Simulation summary

| Crystal | Symmetry | Case | Method | Volume that one added Cl atom takes up [Å³] | Change of the cell's net moment with one Cl atom added [μB] |
|---|---|---|---|---|---|
| Sc5TiN6 | C2/m | Cl interstitial defect | r²SCAN | 22.8 | 0.00 |